First-principles data

r2SCAN meta-GGA gives a Ga atom (neighbours O at 1.81, 1.87, 1.92, 2.08 and 2.08 Å; nearest metal In at 3.06 Å; 2.73 Å from the defect) at interstitial H (charge +1; as a hydroxyl; nearest metals In at 2.5 Å, In at 2.5 Å, In at 2.7 Å, Ga at 2.7 Å and Ga at 2.7 Å) in amorphous In-Ga-O with In:Ga = 1:2 (remark: not checked against measurements; a learned potential made the glass; without the cell's charged background, about 0.2 eV higher per unit of positive charge; with the core hole its sign may differ) a Ga 1s XPS binding energy shift (initial-state approximation) referenced to the mean of all Ga sites in the defect-free film of 0.07 eV and a Ga 1s binding energy shift without final-state effects, relative to the same atom in the absence of the defect of 0.33 eV.

ωB97X-D3(BJ) predicts that gaseous NbCl5(NHMe2)⁺ (doublet, in loosely held pieces, cation of: pentachloro(dimethylamine)niobium) has a ZPE of 2.678 eV.

RPBE//rev-vdW-DF2 gives the reaction N₂O* → NO* + N* on Ru(0001) precovered with 2.9 TMM per nm² (1.02 nm² cell, tmm: trimethylenemethane) (remark: not checked against measurements) a surface reaction energy ΔE, each adsorbate in its own cell of -2.06 eV.

CCSD(T)//ωB97X-D3(BJ) predicts that gaseous InF3(SMe2) (name: (dimethyl sulfide)trifluoroindium) (remark: not checked against measurements) has a first vertical ionization energy of 11.11 eV, an adiabatic ionization potential (cation consists of loosely bound fragments) of 9.47 eV, an EA_v of 0.18 eV, an EA (adiabatic) of 1.35 eV and a vertical detachment energy (VDE) of the anion of 2.80 eV.

r2SCAN+rVV10 gives the band of the bend of OH bonded to Si (mixed with the motion of the slab's own bonds; Si-O stretch of OH bonded to Si; the 2nd highest in wavenumber of 3 such; one mode per cell) at the reacting site before the step O-H* + SiMe3(OEt) → O-SiMe2(OEt)* + CH4 on amorphous SiO₂ surface carrying 4.1 × 10¹⁴ OH/cm² (1.5 nm² cell) (remark: not checked against measurements; one small patch, and a learned potential made the glass; less sure, as it couples to atoms that were held) an integrated IR absorption intensity per cell, polarised along the surface normal of 62 km/mol.

DD-RSH-CAM predicts that boron substituting for indium (B_In) in ordered In₀.₅Al₀.₅P (P-4m2, tetragonal) has a stable dopant charge state q (the only one) of 0.00 e.

r2SCAN+rVV10 predicts that an O vacancy near the interface of amorphous Al₂O₃ on one-layer WSe₂ (4.8 Å into the amorphous Al2O3 from interface 1, at a site bonded to 3 Al) (remark: one site in one model; shallow levels aren't counted; includes a wider rearrangement of the stack; a lower structure may be missing) has a thermodynamically stable charge state for a Fermi energy at the VBM of single-layer WSe₂ of 2 e and a charge state with the lowest formation energy for EF at the CBM of ML WSe₂ of 0.00 e.

r2SCAN meta-GGA predicts that a Ga atom (bonded to 5 O; 3.88 Å from the defect) at an O vacancy holding one H (charge +1; as H on metal; the missing O was bonded to 2 In and 2 Ga; nearest metals Ga at 1.9 Å, Ga at 2.2 Å, In at 2.4 Å, In at 2.4 Å and Zn at 3.5 Å) in a-InGaZnO (In:Ga:Zn = 2:3:1) (remark: not checked against measurements; a learned potential made the glass; without the cell's charged background, about 0.2 eV higher per unit of positive charge; with the core hole its sign may differ) has a Ga 1s XPS binding energy shift (initial-state approximation) referenced to the mean of all Ga sites in the defect-free film of 0.11 eV and a Ga 1s binding energy shift without final-state effects, relative to the same atom in the absence of the defect of 0.01 eV.

ωB97X-D3(BJ) gives an intermediate complex in the ligand exchange Rh(CH₂CHCH₂)₃ + TiCl₄ → Rh(CH₂CHCH₂)₂Cl + Ti(CH₂CHCH₂)Cl₃ in the gas phase (singlet, with both the old and the new bonds) an entropy with respect to the infinitely separated reactants (298 K, 1 bar) of -177.5 J/(mol K) and an overall charge on the first reactant's atoms by Hirshfeld (stockholder) partitioning of 0.37 e.

RPBE on r2SCAN geometries predicts that dissolved In in cobalt disilicide (CoSi₂) (Fm-3m, cubic) (rich limits set by the pure elements or spontaneous vacancies, ignoring other compounds) (remark: not checked against measurements) has an equilibrium activation energy for diffusion by the interstitial mechanism, relative to its most stable site (Co-rich limit) of 4.03 eV and an equilibrium activation energy for diffusion by the interstitial mechanism, relative to its most stable site (Si-rich limit) of 3.41 eV.

r2SCAN on PBEsol geometries gives randomly placed Zr atoms on Sc sites in scandium trialuminide (Al₃Sc) (Pm-3m, cubic) (2.9 per 100 lattice sites, or 12% of the Sc sites) a DOS at EF of 0.29 states/(eV atom).

r2SCAN meta-GGA gives Ru substituting for Ti at the coherent interface of C54 TiSi2(001) with O-terminated α-quartz SiO2(0001) (substituting on the most open Ti site, one solute atom per 0.59 nm², matched at 1:1 surface cells, rotated by 0.1°, SiO2 strained by -2.9% and -3.4%, with a the shortest axis and c the longest) (remark: not checked against measurements; an idealized interface, with no sites tried inside the SiO2) a segregation energy E_seg (zero: solute substituting in bulk TiSi₂, negative: bound) of -0.12 eV.

r2SCAN+rVV10 predicts that Ir adatom on monolayer WSe₂, biaxial tensile strain ε = 3%, single-adatom limit has a shortest interatomic distance to Se at the equilibrium adsorption site (lowest in energy) of 2.36 Å, a perpendicular height over the clean surface's highest atom, in the most favorable site of 1.08 Å, a Bader charge at the most stable site of -0.11 e and an adatom local spin magnetic moment, magnitude, by Hirshfeld analysis at the energetically most favourable site of 0.65 μB.

HSE06 on r2SCAN geometries gives a Ga atom (bonded to 4 O at 1.82 to 1.88 Å) (the lower in coupling of 2 such) in amorphous Ga-Zn-O with Ga:Zn = 1:1 (defect-free, quenched sample 7) (remark: such values missed their lab check; a learned potential made the glass) a gallium-71 quadrupolar coupling C_Q of -14.3 MHz.

RPBE//r2SCAN+rVV10 gives the ligand transfer O* + TaF5 → O-TaF4* + F*, which hands F to a top Mg atom (originally bonded to 5 O) on bare (100) facet of MgO (1.41 nm² cell) (remark: not checked against measurements; a higher saddle may lie on the way; a lower path may exist; the saddle may be that of another motion) a ΔE‡ relative to the adsorbed state of 2.24 eV, a transition-state energy relative to the separated reactants of 0.57 eV and a barrier height for the reverse reaction of 0.11 eV.

r2SCAN meta-GGA predicts that an O atom (bonded to 4 Zn at 1.87 to 2.13 Å) in amorphous Ga-Zn-O with Ga:Zn = 1:5 (defect-free, quenched sample 5) (remark: such values missed their lab check; a learned potential made the glass) has a ¹⁷O quadrupolar coupling constant C_Q of -1.84 MHz and a quadrupolar asymmetry parameter ηQ of 0.41.

r2SCAN+rVV10 gives the band of the symmetric C-H stretch of CH2 bonded to two C (one mode per cell) at the reacting site after the step Si-H* + Ru(EtCp)(dmpd) → Si-Ru(EtCp)* + Hdmpd (dmpd = 2,4-dimethylpentadienyl) on Si(100)-(2×1), with one H on each dimer atom (1.2 nm² cell) (remark: not checked against measurements; the product may have lower forms) an integrated IR absorption intensity per cell, polarised along the surface normal of 15 km/mol.

r2SCAN + T-matrix and Boltzmann transport gives iridium substituting for silicon (Ir_Si) in beta-trisilicon tetranitride (charge +1, no free-carrier scattering, 1e20 defects/cm³, 300 K, relaxation-time approximation) (remark: this method missed its lab check on dopants that give free carriers; the defect's scattering is probably a little low; this method makes the pure crystal's conductivity far too high) a frequency below which phonons carry 50% of the heat of 5.8 THz and a MFP below which phonons contribute 50% of the lattice thermal conductivity of 35 nm.

HSE06 hybrid DFT gives interstitial Ni in GaAl3P4 (P-43m) (an ordered alloy, with the pure elements as reservoirs) (remark: a lower state may be missing; a hybrid suits this metal reservoir poorly; not checked against measurements) an E_form (EF at midgap) of 0.86 eV, a lowest-formation-energy charge state at midgap of 0.00 e, a defect formation energy ΔHD,q (q = +1, EF = EV) of -0.24 eV and a defect formation energy ΔHD,q (q = 0, EF = EV) of 0.86 eV.

DD-PBE0 on HSE06 geometries predicts that a hafnium–yttrium defect pair (Hf_Al–Y_Al) in wurtzite aluminium nitride (charge -1, spin 1, about Cs symmetry, nucleus: Al with 4 N at 1.80 to 1.92 Å, 3.27 Å from the atom with the most spin, mean of 2 alike) (remark: the isotropic part lacks core polarization) has an isotropic ²⁷Al HFCC of 17.2 MHz and a ²⁷Al dipolar hyperfine coupling b (A∥ = a_iso + 2b) of 0.87 MHz.

RPBE//r2SCAN+rVV10 gives the etch step (*Ge)Ge(OH)3 + H2O(g) → *GeH + Ge(OH)4(g) (H2O breaking the last Ge-Ge back bond) on H/Ge(111) at a coverage of one H on every top-layer Ge atom (1.25 nm² cell) (remark: not checked against measurements) a ΔE_ads prior to reaction (< 0 when bound) of -0.20 eV, an energy of the separated products relative to the separated reactants of 0.09 eV, a reaction energy before product desorption (relative to isolated reactants) of 0.29 eV and an energy required to desorb the volatile reaction product of -0.20 eV.

HISS gives oxygen vacancy near the interface of (110)-oriented GaAs with HfO₂ (0.8 Å into the amorphous HfO2 from interface 1, the upper (110) face of GaAs against HfO2, at a site bonded to 1 Ga + 2 Hf, Fermi level at the VBM of GaAs, against O2 molecules) (remark: one site in one model; not checked against measurements) an E_form(q = +1) of 5.50 eV and an E_form(q = 0) of 5.38 eV.

DD-RSH-CAM + a hydrogenic model with r2SCAN's band mass predicts that rhenium substituting for indium (Re_In) in wurtzite indium(III) nitride (remark: an unsure finite-size correction; spin-orbit coupling matters here, and is left out; less sure for a partly filled d or f shell; this method missed its lab check) has a (+1/0) level relative to the valence band maximum of 0.68 eV and a (+1/0) level's depth below the conduction band minimum of 0.00 eV.

HSE06-D3(BJ)//r2SCAN+rVV10 predicts that the etch step (*C)2(*CH)CH + H2O(g) → (*C)(*CH)CH(OH) + *CH (H2O breaking the C-C back bond) on (2×1)-reconstructed diamond(100) surface, each dimer carbon bonded to a single H (1.01 nm² cell) (remark: r2SCAN+rVV10 missed its lab check on barriers) has an intrinsic activation barrier (referenced to the adsorbed reactants) of 5.44 eV, a transition-state energy relative to the separated reactants of 5.33 eV, a backward barrier of 1.75 eV and a ΔE‡_overall (maximum of Ej − Ei with state j after state i) of 5.44 eV.